DFT results

(010) monoclinic Ti$_{3}$CN$_{2}$ surface (C2/c, no. 15), slab thickness = 9.0 Å
functional: DFT (PBEsol)
WF: 3.73 eV

(100) monoclinic CsVAs$_{2}$Te$_{7}$ surface (C2, no. 5), slab thickness = 15.9 Å
functional: AM05
WF: 4.43 eV

Zr3Cd, (111) film, about 8 Å thick, with Tl for the outermost Cd
functional: DFT (PBE)
WF: 4.01 eV

(010) orthorhombic LiZrNbCu surface (Pmm2, no. 25), slab thickness = 19.5 Å
functional: r2SCAN meta-GGA
WF: 3.94 eV